Computed values

Within DFT (r2SCAN), a neutral Cu interstitial in BeCu2Cl4 [I-42m] (35-atom cell, from the pure elements) is found to have a formation energy E_f of 2.80 eV. Within DFT (r2SCAN), a neutral vacant Sn site (Va_Sn) (4-fold site) in Ag₆Sn₅ [C2/m, No. 12] (Ag-rich environment, 33 atoms per supercell) (remark: doubtful) is found to have a formation energy E_f of 0.48 eV. Within optB88-vdW, a (010)-oriented surface of Sc₃Hf₂ZrN₆ [C2/m, No. 12] (4.8 Å thick film) is found to have a workfunction of 3.25 eV. Within r2SCAN+SOC, a (010)-oriented surface of Ca₂YAu₂AgIn₃ [Amm2, No. 38] (13.5 Å thick film) is found to have a workfunction of 3.18 eV. Within DFT (r2SCAN), a (110)-oriented surface of NbVMn₂ [P4/mmm, No. 123] (6.2 Å thick film) (remark: doubtful) is found to have an average DOS within approximately ±0.2 eV of the Fermi level of 0.598 states/eV per atom, a spin polarization near EF of -4.46 % and a maximum atom-resolved spin moment of 3.119 μB. Within DFT (PBEsol), the (001) surface of LaRuIn4 [Pmma] (7.4 Å film) is found to have an average DOS within approximately ±0.2 eV of the Fermi level of 0.773 states/eV per atom. Mg10Ag12CdPb [C2/m] was studied in DFT (PBEsol), where its V/N equals 18.1 Å³/atom. Within hybrid DFT (HSE06), a slab cut parallel to the (001) plane of RhAsTe (approx. thickness 12 Å, P instead of the outermost As) is found to have a VBM depth below vacuum of 5.11 eV. Within hybrid DFT (HSE06), a neutral vacant Rh site (Va_Rh) in Mg₃RhPt₂ [P-3m1, No. 164] (supercell of 48 atoms) is found to have an average DOS within approximately ±0.4 eV of the Fermi level of 0.184 states/eV per atom. Within DFT (r2SCAN), Zn substituting for Ag in Au5Ag [P-6m2] (1 in 4) is found to have an average DOS within approximately ±0.4 eV of the Fermi level of 0.291 states/eV per atom. A neutral Mo-on-Ta antisite (Mo_Ta) (site 2 of 2) in Ta₃Mo₅ [Cmmm, No. 65] (Mo-rich environment, 32 atoms per supercell) was studied in PET-OMat-S (machine-learned potential), where its formation energy E_f equals -0.18 eV. W₂TiMoTe₈ [P-6m2, No. 187] was studied in r2SCAN-L, where its average DOS within approximately ±0.4 eV of the Fermi level equals 0.255 states/eV per atom. ScPdNiSi₃ [C2/m, No. 12] was studied in DFT (PBEsol), where its average DOS within approximately ±0.4 eV of the Fermi level equals 0.380 states/eV per atom. Sr₇Ca₃ [P-1, No. 2] was studied in DFT (r2SCAN), where its heat of formation equals 0.01 eV atom⁻¹. LaCrS₃ [Pnma, No. 62] was studied in HISS, where its calculated band gap Eg equals 1.02 eV. Within rev-vdW-DF2, a neutral Ca vacancy in Ca2Pt4ZnSn3 [P-4m2] (30-atom cell, from the pure elements) (remark: doubtful: it includes the strain energy of another functional's geometry) is found to have a formation energy E_f of 3.00 eV.